DFT (r2SCAN) gives the O7Pt2Sc2 (100) surface in C2/c a γ_surf of 1.17 J/m2.
DFT (r2SCAN) predicts that the CoNiSi4 (112) surface in P4/mmm (spin-restricted) has a γ_surf of 1.75 J/m2.
DFT (r2SCAN) predicts that the Ga4HfTiW (001) surface in I-4m2 has a γ_surf of 1.89 J/m2.
RPBE gives the (100) surface of Mn11Ge8 in Pnma a RPBE adsorption energy of H of -0.65 eV, a RPBE adsorption energy of N of -0.72 eV and a ΔE_H* − ΔE_N* (RPBE) of 0.06 eV.
DFT (r2SCAN) predicts that Au3Pt2 in R-3m has a V/N of 16.6 Å³/atom.
DFT (r2SCAN) gives the NTa2Zn2 (01-11) surface in P-3m1 a γ_surf of 1.52 J/m2.
hybrid DFT (HSE06) predicts that Hg(HF)(OH)F in P21 has a calculated bandgap of 3.46 eV.
the study of doping limits (r²SCAN+rVV10, against HSE06's band edges) gives NaTe2Y in R-3m a p-type doping limit above the VBM of -0.03 eV and an n-type pinning energy below the CBM of -0.61 eV.
hybrid DFT (HSE06) predicts that Nd2O12W3 in C2/c (remark: 4f levels left out) has a calculated bandgap of 5.32 eV.
r²SCAN+rVV10 predicts that B2F6Te in P31 has a formation energy with respect to competing phases of 28 meV atom⁻¹.
DFT (r2SCAN) predicts that the Be2CuGaTe4 (102) surface in I-4 has a γ_surf of 0.41 J/m2.
r²SCAN+D4 predicts that Bi3O2S3 in I4/mmm has a calculated bandgap of 0.57 eV.
DFT (r2SCAN) gives Li5NaO3 in P4/nmm a shear modulus μ of 67 GPa and an E-modulus of 157 GPa.
r²SCAN+rVV10 predicts that Cu6SnWSe8 in F-43m has a formation energy from the elements of -0.35 eV per atom.
r²SCAN+rVV10 gives In3S2Sc3Se4 in P-3m1 a magnetic moment of 0.00 Bohr magnetons per atom.
DFT (r2SCAN) gives the Ga2GeO5 (001) surface in C2/c a γ_surf of 1.25 J/m2.